## SiH4-adsorbed α-quartz SiO2 (0001) surface, 9.7 geminal silanol groups/nm², intact molecule, surface coverage 0.70 nm^-2
r2SCAN+rVV10 results
remark: this method missed its lab check
adsorption energy (negative if bound): -0.21 eV